First-principles data

Mo [Im-3m], point defect Li_Mo by PBEsol on r2SCAN geometries (remark: not checked against measurements) => E_sol(Li) vs. bulk Li 1.14 eV
Pd₅CdP [P4/mmm], after r2SCAN structural relaxation by HSE06 hybrid DFT => areal ballistic conductance for transport normal to the (001) plane 0.478 ×10¹⁵ S/m², areal ballistic conductance for transport normal to the (100) plane 0.399 ×10¹⁵ S/m², areal ballistic conductance for transport normal to the (110) plane 0.434 ×10¹⁵ S/m², areal ballistic conductance for transport normal to the (101) plane 0.450 ×10¹⁵ S/m², areal ballistic conductance for transport normal to the (111) plane 0.456 ×10¹⁵ S/m²